{"formula": "tetragonal hafnium silicate", "sg": "I41/amd", "case": "Ti–vacancy complex (Ti_Hf–Vac_Hf), in the q = 0 charge state", "xc": "DFT-r2SCAN", "remark": "such values missed their lab check", "initial-state O 1s binding-energy shift from the perfect crystal (one atom 4.0 Å from the defect's centre) [eV]": -1.30, "initial-state Si 2p binding-energy shift from the perfect crystal (one atom 4.0 Å from the defect's centre) [eV]": -0.06}
{"formula": "GaEt3 adsorbed on fluorinated monoclinic ZrO2(-111), with 18.0 F per nm²", "case": "coverage 0.75 per nm², intact", "xc": "rev-vdW-DF2//r²SCAN+rVV10", "remark": "not checked against measurements; the surface is metastable, as it has a lower form", "adsorption energy (negative if bound) [eV]": -0.56}
{"formula": "hexagonal lanthana", "sg": "P-3m1", "case": "Y–O complex (Y_La–O_i), net charge -2, at the O lattice position having 4 La atoms 2.37 to 2.45 Å away", "xc": "DFT-r2SCAN", "Bader charge of O (mean over 2 atoms 4.4 Å from the defect's centre) [e]": -1.40, "Bader charge of O (one atom 5.0 Å from the defect's centre) [e]": -1.40, "Bader charge of O (one atom 5.1 Å from the defect's centre) [e]": -1.41, "Bader charge of La (one atom 5.5 Å from the defect's centre) [e]": 2.08, "Bader charge of La (one atom 5.6 Å from the defect's centre) [e]": 2.08, "Bader charge of La (one atom 6.1 Å from the defect's centre) [e]": 2.07}
{"formula": "aqueous cleavage of the Si-O bond of Si-OH at a corner of the cage Si4O6, whose other corners bear H (a cluster model of SiO2) by water", "case": "associative reaction in pure water with 3 more waters included explicitly", "xc": "r²SCAN-D4/SMD//B3LYP-D4", "remark": "this method missed its lab check", "Gibbs energy of the product complex relative to the separated reactants (25 °C) [kJ/mol]": 9.1}
{"formula": "otherwise adsorbate-free Si0.5Ge0.5(001) 2×1 surface, epitaxially strained to Si (−2.0%)", "case": "reaction CH2* → CH* + H* (decomposition of an adsorbed fragment; the group's H moves to a surface Si atom that is two bonds from its site) bridging the two atoms of one dimer (Si and Si), 2.36 nm² surface cell", "xc": "HSE06-D3(BJ)//r²SCAN+rVV10", "remark": "r2SCAN+rVV10 missed its lab check on barriers; one random arrangement of the alloy", "activation barrier [eV]": 2.30, "reverse barrier [eV]": 1.69}
{"formula": "tetragonal SrTiO3(001) (SrO termination), clean at the outset, after O→F exchange of 9.9 O per nm² with 2 F per O removed", "case": "reaction O(surface) + 2 HF(g) → 2 F(surface) + H2O(g), 1.21 nm² surface cell", "xc": "r²SCAN+rVV10", "remark": "not checked against measurements; a rebuilt layer, which a real surface needn't reach", "mean reaction energy (from zero up to this coverage) [eV]": -2.31, "mean reaction energy (from 7.4 per nm² up to this coverage) [eV]": -1.82}
{"formula": "Rh(111) (clean)", "case": "band of the Rh-C stretch of CH3 bonded to Al and Rh (one mode per cell) at the reacting site before the step Cl* + AlMe2* → AlMe2Cl (earlier: AlMe2Cl monomer dissociates at its bond to Cl), cell area 1.0 nm²", "xc": "rev-vdW-DF2", "mean length of the stretching bonds [Å]": 2.154}
{"formula": "amorphous Ga-Zn oxide (Ga:Zn = 1:2)", "case": "O atom (bonded to 1 Ga and 2 Zn; to 2 Ga and 2 Zn without the defect; 3.40 Å from the defect) at an O vacancy (charge 0; the missing O was bonded to 2 Ga and 1 Zn; nearest metals Zn at 1.5 Å, Ga at 1.9 Å, Ga at 2.4 Å, Zn at 3.2 Å and Zn at 3.4 Å)", "xc": "DFT-r2SCAN", "remark": "not checked against measurements; a learned potential made the glass; with the core hole its sign may differ", "initial-state O 1s binding-energy shift (relative to its element's mean in the defect-free film) [eV]": -0.41, "initial-state O 1s binding-energy shift (relative to the same atom without the defect) [eV]": -0.48}